Simulation summary

ordered HgTe0.5S0.5 [P-4m2, no. 115] by r2SCAN+rVV10 -> occupation n_3p per S atom 5.0, occupied S 3p band center relative to the Fermi level -3.05 eV
Mg3ZrPt4 [P4/mmm, no. 123] by r2SCAN -> ρλ product along the least favorable axis 15.7 ×10⁻¹⁶ Ω m²
C6H14Cl2N2O2Pt [Pc, no. 7] by HSE06 -> calculated E_g 4.4 eV
LaAu5Ga3 [Cmcm] by r2SCAN -> occupation n_4s per Ga atom 1.4, occupied Ga 4s band center relative to the Fermi level -6.74 eV, occupation n_4p per Ga atom 2.4, occupied Ga 4p band center relative to the Fermi level -3.75 eV